1. SnSi5C6 (P3m1, no. 156), (0001) plane strained biaxially by +2.4%, remaining dimensions unchanged: GLLB-SC electron effective mass 0.44 m_e
2. Mo2SSe3, 2D slab, -0.75% in-plane biaxial strain: rSCAN electron effective mass 0.54 m_e
3. Nb2TaNa3O9 (Cmmm, no. 65): LDA (remark: doubtful) electron effective mass 0.38 m_e
4. LuYO3 (R3c, no. 161), uniaxial strain ∥ [11-20]: -0.75%: PBEsol electron effective mass 0.44 m_e
5. Tl3TaSe4 (I-43m), on the lattice of Tl3VSe4: PBEsol electron effective mass 0.59 m_e
6. InSc4YN6 (C2/m, no. 12): PBEsol (remark: doubtful) electron effective mass 0.32 m_e
7. Ti2Ag5F13 (C2/m, no. 12), +1% biaxial strain parallel to (001): PBE (remark: doubtful) electron effective mass 3.34 m_e
8. Ti2SrBaO6 (P4/mmm, no. 123): r2SCAN electron effective mass 0.62 m_e